Calculated properties

Formula; Space group; Method; Result
ZnGa₂Sn₂ intermetallic; P4/mbm; r2SCAN meta-GGA; "number of electrons in occupied 5s states per Sn atom 1.5; centroid of the occupied Sn 5s PDOS (E_F = 0) -6.71 eV; number of electrons in occupied 5p states per Sn atom 2.4; centroid of the occupied Sn 5p PDOS (E_F = 0) -2.86 eV"
VAgAl intermetallic; P4/nmm; r2SCAN meta-GGA; "number of electrons in occupied 3d states per V atom 4.0; centroid of the occupied V 3d PDOS (E_F = 0) -1.49 eV; number of electrons in occupied 4d states per Ag atom 9.8; centroid of the occupied Ag 4d PDOS (E_F = 0) -5.40 eV; number of electrons in occupied 3p states per Al atom 2.5; centroid of the occupied Al 3p PDOS (E_F = 0) -3.39 eV"
La₆Co₂Al intermetallic; Immm; r2SCAN meta-GGA; "number of electrons in occupied 3p states per Al atom 2.1; centroid of the occupied Al 3p PDOS (E_F = 0) -1.39 eV"
Yb₃GeO; Pnma; r2SCAN meta-GGA; "number of electrons in occupied 4p states per Ge atom 3.0; centroid of the occupied Ge 4p PDOS (E_F = 0) -2.37 eV; number of electrons in occupied 2p states per O atom 4.9; centroid of the occupied O 2p PDOS (E_F = 0) -6.03 eV"
Ba2PtGa; P21/m; r2SCAN meta-GGA; "number of electrons in occupied 4p states per Ga atom 2.9; centroid of the occupied Ga 4p PDOS (E_F = 0) -1.79 eV"
C₁₃H₁₅N₃S; Cc; r²SCAN+rVV10; "number of electrons in occupied 3p states per S atom 3.9; occupied S 3p band center relative to the valence band maximum -3.07 eV"
Y₃MgIn₂ intermetallic; Cmmm; r2SCAN meta-GGA; "number of electrons in occupied 4d states per Y atom 2.2; centroid of the occupied Y 4d PDOS (E_F = 0) -1.62 eV; number of electrons in occupied 5s states per In atom 1.2; centroid of the occupied In 5s PDOS (E_F = 0) -5.83 eV; number of electrons in occupied 5p states per In atom 2.5; centroid of the occupied In 5p PDOS (E_F = 0) -1.97 eV"
Ca₂H₃Cl; P3̄m1; r2SCAN meta-GGA; "number of electrons in occupied 1s states per H atom 1.7; occupied H 1s band center relative to the valence band maximum -3.77 eV; number of electrons in occupied 3p states per Cl atom 5.8; occupied Cl 3p band center relative to the valence band maximum -5.85 eV"
Ba₃CaZn₃ intermetallic; Cmcm; r2SCAN meta-GGA; "number of electrons in occupied 5p states per Ba atom 6.0; centroid of the occupied Ba 5p PDOS (E_F = 0) -14.28 eV; number of electrons in occupied 3d states per Zn atom 10; centroid of the occupied Zn 3d PDOS (E_F = 0) -7.31 eV"
Al₄(P₂S₆)₃; C2; r²SCAN+rVV10; "number of electrons in occupied 3p states per Al atom 1.7; number of electrons in occupied 3p states per P atom 2.9; number of electrons in occupied 3p states per S atom 4.5; occupied S 3p band center relative to the valence band maximum -2.66 eV"
Na3Ag3HgCl8; R-3m; r2SCAN meta-GGA; "number of electrons in occupied 4d states per Ag atom 9.9; occupied Ag 4d band center relative to the valence band maximum -1.42 eV; number of electrons in occupied 5d states per Hg atom 10; occupied Hg 5d band center relative to the valence band maximum -5.75 eV; number of electrons in occupied 3p states per Cl atom 5.7; occupied Cl 3p band center relative to the valence band maximum -2.43 eV"
FeNiPt₆ intermetallic; P4/mmm; r2SCAN meta-GGA; "number of electrons in occupied 3d states per Fe atom 6.4; centroid of the occupied Fe 3d PDOS (E_F = 0) -4.06 eV; number of electrons in occupied 3d states per Ni atom 8.7; centroid of the occupied Ni 3d PDOS (E_F = 0) -1.78 eV; number of electrons in occupied 5d states per Pt atom 9.0; centroid of the occupied Pt 5d PDOS (E_F = 0) -3.65 eV"